dicobalt boride (I4/mcm, #140), Ti dopant on a Co site (TiCo), 1 in 16 / PBEsol+DMFT / largest paramagnetic-state d-shell local moment at long times 0.557 μB / maximum short-time (τ = 0) d-shell moment 1.578 μB
inverse spinel nickel aluminum oxide (Imma, #74) / PBEsol+DMFT / largest paramagnetic-state d-shell local moment at long times 1.861 μB / maximum short-time (τ = 0) d-shell moment 1.896 μB
Mo1 S1 Se1 (Pmma, #51) / PBEsol+DMFT / largest paramagnetic-state d-shell local moment at long times 0.069 μB / maximum short-time (τ = 0) d-shell moment 1.737 μB
(100) Co1 Fe1 Si2 Sr1 surface (I-4m2, #119), 9.9 Å film / PBEsol+DMFT / largest paramagnetic-state d-shell local moment at long times 1.662 μB / maximum short-time (τ = 0) d-shell moment 2.138 μB